compound & space group & system & method & remark & result \\
\hline
hydroxyl-terminated hexagonal La$_2$O$_3$(0001) with a surface OH density of 10.0 nm⁻² & - & surface O atom (bonded to H and 2 La; 0.1 Å above the adsorbate-free surface's top heavy atom) beside reacted HCOOH (split into CHO2 (on La) and H (on O)), adsorbate coverage of 0.83 per nm² & r2SCAN ΔSCF on r2SCAN+rVV10 geometries & its lab check passed, but had no case like this; one of several forms of this termination; the surface is metastable, as it has a lower form; other products may be lower; a little less sure, as it converged slowly & BE(O 1s) relative to E$_{vac}$ of the surface prior to adsorption (single-line experimental calibration) 534.08 eV \\
GeO$_2$ glass & - & reaction Ge-O + NH3 → Ge-NH2 + H-O of one molecule with one Ge-O bond, site-averaged over 3 representative bonds & rev-vdW-DF2 on r2SCAN+rVV10 geometries & barely checked against measurements; a learned potential made the glass; probably about 0.2 eV too low, to judge by coupled cluster on molecules; at some sites the attacked bond doesn't fully break; a higher saddle may lie on the way; includes the molecule's move from another atom, where it may react more easily; at some sites a higher saddle may lie on the way & ΔE‡ relative to the molecule's lowest minimum beside the bond 1.83 eV \\
Ga-Zn-O in the amorphous phase (Ga:Zn at. ratio 1:2) & - & O atom (neighbours Ga at 1.88 Å (which has 5 O), Zn at 1.97 Å (4 O), Zn at 1.98 Å (3 O), Zn at 1.98 Å (3 O); 2.61 Å from the defect) at an O vacancy (charge 0; the missing O was bonded to 1 Ga and 2 Zn; nearest metals Ga at 1.5 Å, Zn at 1.5 Å, Zn at 2.1 Å, Ga at 3.2 Å and Zn at 3.4 Å) & LAK on r2SCAN geometries & such values missed their lab check; a learned potential made the glass & C_Q(¹⁷O) 2.94 MHz; η$_Q$ 0.46 \\
cubic yttrium oxide & Ia-3 & iron incorporated on the yttrium sublattice (Fe$_\text{Y}$), 6-fold O-coordinated Y site, mean distance 2.28 Å, total magnetic moment 3 μB for q = +2 and 4 μB for q = +1 & r²SCAN & a lower electronic state was found; such energies were too low in their lab check & E$_{em}$ for electron capture at q = +2 (vertical, if radiative) 2.91 eV \\
polar-face SiO$_2$/4H-SiC interface model 4 & - & added F atom (bonded to 1 Si at 1.78 Å; 0.6 Å into the amorphous SiO2 from the interface at the Si face (0001) of 4H-SiC) at a regular C-C bond with added 2 F (charge -2; 0.2 Å into the amorphous SiO2 from the interface at the Si face (0001) of 4H-SiC) in a stack & HSE06 & one small model of the interface; the passivant doesn't stay bonded at the defect & ground-state intrinsic atomic orbital (IAO) charge on the fluorine atom -0.56 e \\
cubic Mo$_3$Si (trimolybdenum silicide) & Pm-3n & solute Pd atoms, Δμ$_i$ ≤ 0 and vacancy E$_f$ ≥ 0 as the only bounds on the rich limits, no limits from other compounds & PBEsol on r2SCAN geometries & not checked against measurements & activation energy for interstitial diffusion at equilibrium under Mo-rich conditions, referenced to the most stable site 7.20 eV; activation energy for interstitial diffusion at equilibrium under Si-rich conditions, referenced to the most stable site 6.34 eV \\
(0001)-oriented wurtzite Al$_{0.67}$Sc$_{0.33}$N between shorted (110)-oriented molybdenum electrodes & - & 8 cation planes thick, ordered alloy with zigzag chains of the rarer cation, bcc Mo strained to fit the film, abrupt single-domain model, with Ta in place of the metal of the electrode's first plane at its top interface, polarized away from the top interface & r2SCAN+rVV10 & not checked against measurements & out-of-plane polarization at the film center normalized to the bulk value 104 % \\
saddle-point configuration for an inward F hop at the Ru(10-11) surface & - & F areal density 1.5 nm⁻², path endpoints: lowest-energy subsurface sites ≤ 2.15 Å and 2.15–4.3 Å deep & rev-vdW-DF2 & the saddle leads to a state with a displaced host atom & h_F above the clean-surface top atomic plane -2.89 Å; shortest F–Ru distance 2.02 Å; F Bader charge -0.68 e \\